First-principles data

Calculations on HfCl4 adsorbed on a full inhibitor layer of 2,2,6,6-tetramethyl-3,5-heptanedione (enol) (bound by Hthd + NH2* → C11H19O2* + NH3; 1.7 per nm²) on amorphous Si3N4 with 4.3×10¹⁴ cm⁻² NH2 and 4.3×10¹⁴ cm⁻² NH (simulation cell cross-section 1.16 nm²) with transition-state theory on optB88-vdW//r²SCAN+rVV10 (remark: not checked against measurements; one patch of a glass that a learned potential made; the slab has a lower form; with estimated vibrations) yield a 150 °C rate constant for desorption as the intact molecule, as log10(k/s⁻¹) of 11.2, a 250 °C rate constant for desorption as the intact molecule, as log10(k/s⁻¹) of 12.2 and a 350 °C rate constant for desorption as the intact molecule, as log10(k/s⁻¹) of 12.9.
Calculations on Mo(CO)6 adsorbed on a full inhibitor layer of 1-octanethiol (bound by OctSH + OH* → C8H17S* + H2O; 4.5 per nm²) on a-Al2O3 with an OH site density of 7.2 sites/nm² (simulation cell cross-section 1.11 nm²) with transition-state theory on optB88-vdW//r²SCAN+rVV10 (remark: not checked against measurements; one patch of a glass that a learned potential made; the slab has a lower form; with estimated vibrations) yield a 150 °C rate constant for desorption as the intact molecule, as log10(k/s⁻¹) of 10.4, a 250 °C rate constant for desorption as the intact molecule, as log10(k/s⁻¹) of 11.6 and a 350 °C rate constant for desorption as the intact molecule, as log10(k/s⁻¹) of 12.3.
Calculations on H2 adsorbed on a full inhibitor layer of butylphosphonic acid (bound by BuPO3H2 + OH* → PC4H10O3* + H2O; 3.4 per nm²) on a-SiO2 with an OH site density of 4.1 sites/nm² (simulation cell cross-section 1.45 nm²) with transition-state theory on ωB97M-V//r²SCAN+rVV10 (remark: r2SCAN+rVV10 missed its lab check on layers' densities and losses; one patch of a glass that a learned potential made; the slab has a lower form) yield a 150 °C rate constant for desorption as the intact molecule, as log10(k/s⁻¹) of 12.6, a 250 °C rate constant for desorption as the intact molecule, as log10(k/s⁻¹) of 12.8, a 350 °C rate constant for desorption as the intact molecule, as log10(k/s⁻¹) of 12.8 and a 450 °C rate constant for desorption as the intact molecule, as log10(k/s⁻¹) of 12.9.
Calculations on H2 adsorbed on amorphous TiO2 with an OH density of 4.1 per nm², holding the product of O-H* + MoO2Cl2 → O-MoO2Cl* + HCl (simulation cell cross-section 1.46 nm²) with transition-state theory on rev-vdW-DF2//r²SCAN+rVV10 (remark: not checked against measurements; one patch of a glass that a learned potential made; the precursor's own reaction is doubtful) yield a 150 °C rate constant for desorption as the intact molecule, as log10(k/s⁻¹) of 12.5, a 250 °C rate constant for desorption as the intact molecule, as log10(k/s⁻¹) of 12.4, a 350 °C rate constant for desorption as the intact molecule, as log10(k/s⁻¹) of 12.4 and a 450 °C rate constant for desorption as the intact molecule, as log10(k/s⁻¹) of 12.3.
Calculations on (2,4-dimethylpentadienyl)(ethylcyclopentadienyl)ruthenium adsorbed on a full inhibitor layer of acetic acid (bound by AcOH → C2H3O2* + ½ H2; 5.6 per nm²) on bare TiN(100) (1.78 nm² cell) with transition-state theory on r²SCAN+rVV10 (remark: not checked against measurements; its electronic state is in doubt; with estimated vibrations) yield a 150 °C rate constant for desorption as the intact molecule, as log10(k/s⁻¹) of 12.8.
Calculations on (cyclopentadienyl)tris(dimethylamido)hafnium adsorbed on a full inhibitor layer of aniline (bound by aniline → C6H6N* + ½ H2; 5.4 per nm²) on clean Cu(111) (simulation cell cross-section 1.48 nm²) with transition-state theory on optB88-vdW//r²SCAN+rVV10 (remark: not checked against measurements; with estimated vibrations) yield a 150 °C rate constant for desorption as the intact molecule, as log10(k/s⁻¹) of 11.0 and a 250 °C rate constant for desorption as the intact molecule, as log10(k/s⁻¹) of 12.5.
Calculations on HfCl4 adsorbed on a full inhibitor layer of butylphosphonic acid (bound by BuPO3H2 → PC4H10O3* + ½ H2; 5.4 per nm²) on clean W(110) (simulation cell cross-section 1.48 nm²) with transition-state theory on r²SCAN+rVV10 (remark: not checked against measurements; the reference layer relaxed to a lower form; with estimated vibrations) yield a 150 °C rate constant for desorption as the intact molecule, as log10(k/s⁻¹) of 12.4.
With transition-state theory on rev-vdW-DF2//r²SCAN+rVV10, we obtain for H2 adsorbed on a full inhibitor layer of diethyl sulfide (bound by Et2S → C2H5S* + C2H5*; 2.6 per nm²) on clean Mo(110) (simulation cell cross-section 1.54 nm²) (remark: r2SCAN+rVV10 missed its lab check on layers' densities and losses; the reference surface relaxed to a lower form) a 150 °C rate constant for desorption as the intact molecule, as log10(k/s⁻¹) of 12.0, a 250 °C rate constant for desorption as the intact molecule, as log10(k/s⁻¹) of 12.0, a 350 °C rate constant for desorption as the intact molecule, as log10(k/s⁻¹) of 11.9 and a 450 °C rate constant for desorption as the intact molecule, as log10(k/s⁻¹) of 11.9.
With transition-state theory on optB88-vdW//r²SCAN+rVV10, we obtain for methoxo(methyl)bis(methylcyclopentadienyl)hafnium adsorbed on a full inhibitor layer of ethanol (bound by EtOH → C2H5O* + ½ H2; 5.7 per nm²) on bare Ru(0001) (1.57 nm² cell) (remark: not checked against measurements; with estimated vibrations) a 150 °C rate constant for desorption as the intact molecule, as log10(k/s⁻¹) of 10.1, a 250 °C rate constant for desorption as the intact molecule, as log10(k/s⁻¹) of 11.8 and a 350 °C rate constant for desorption as the intact molecule, as log10(k/s⁻¹) of 12.9.
Calculations on H2 adsorbed on hydroxylated monoclinic ZrO2(-111), with 4.5 bridging OH per nm², carrying the product of MoCl5 → MoCl4* + Cl* (simulation cell cross-section 1.33 nm²) with transition-state theory on r²SCAN+rVV10 (remark: not checked against measurements; the precursor's own reaction is doubtful; the reference surface relaxed to a lower form) yield a 450 °C rate constant for desorption as the intact molecule, as log10(k/s⁻¹) of 13.2.
With transition-state theory on rev-vdW-DF2//r²SCAN+rVV10, we obtain for bis(ethylcyclopentadienyl)ruthenium adsorbed on a full inhibitor layer of butylphosphonic acid (bound by BuPO3H2 + OH* → PC4H10O3* + H2O; 4.7 per nm²) on a-Ta2O5 with an OH site density of 4.7 sites/nm² (simulation cell cross-section 1.27 nm²) (remark: not checked against measurements; one patch of a glass that a learned potential made; the slab has a lower form; with estimated vibrations) a 150 °C rate constant for desorption as the intact molecule, as log10(k/s⁻¹) of 12.1.
With transition-state theory on rev-vdW-DF2//r²SCAN+rVV10, we obtain for (cyclopentadienyl)trimethoxohafnium adsorbed on Cu native-oxide surrogate, Cu2O(100) with 5.6 bridging OH per square nanometer (simulation cell cross-section 1.43 nm²) (remark: not checked against measurements) a 150 °C rate constant for desorption as the intact molecule, as log10(k/s⁻¹) of 11.7.
With transition-state theory on rev-vdW-DF2//r²SCAN+rVV10, we obtain for a full inhibitor layer of pyridine (bound by pyridine → pyridine*) on a-HfO2 with an OH site density of 6.7 sites/nm² (lateral cell area 1.19 nm², 1.7 molecules per square nanometre) (remark: r2SCAN+rVV10 missed its lab check on layers' densities and losses; one more molecule would fit; one patch of a glass that a learned potential made; this layer may not form) a 150 °C rate constant for desorption as the intact molecule, as log10(k/s⁻¹) of 9.6, a 250 °C rate constant for desorption as the intact molecule, as log10(k/s⁻¹) of 11.0, a 350 °C rate constant for desorption as the intact molecule, as log10(k/s⁻¹) of 12.0 and a 450 °C rate constant for desorption as the intact molecule, as log10(k/s⁻¹) of 12.6.
With transition-state theory on optB88-vdW//r²SCAN+rVV10, we obtain for H2 adsorbed on AlN(0001), with NH2 on three in four of the top Al atoms and NH3 on the rest, carrying the product of N-H* + MoF6 → N-MoF5* + HF (1.00 nm² cell) (remark: not checked against measurements; the polar slab has an unscreened field; the precursor's own reaction is doubtful; the reference surface relaxed to a lower form) a 150 °C rate constant for desorption as the intact molecule, as log10(k/s⁻¹) of 12.8, a 250 °C rate constant for desorption as the intact molecule, as log10(k/s⁻¹) of 12.9, a 350 °C rate constant for desorption as the intact molecule, as log10(k/s⁻¹) of 12.9 and a 450 °C rate constant for desorption as the intact molecule, as log10(k/s⁻¹) of 12.9.
Calculations on tricarbonyl(trimethylenemethane)ruthenium adsorbed on a full inhibitor layer of butanethiol (bound by BuSH → C4H9S* + ½ H2; 5.4 per nm²), less one molecule per cell, on clean Pt(111) (simulation cell cross-section 1.67 nm²) with transition-state theory on rev-vdW-DF2//r²SCAN+rVV10 (remark: not checked against measurements; with estimated vibrations) yield a 150 °C rate constant for desorption as the intact molecule, as log10(k/s⁻¹) of 12.7.
With transition-state theory on r²SCAN+rVV10, we obtain for GeCl4 adsorbed on H/Ge(100)-(2×1) at one H per dimer atom (simulation cell cross-section 1.28 nm²) (remark: not checked against measurements) a 150 °C rate constant for desorption as the intact molecule, as log10(k/s⁻¹) of 12.7.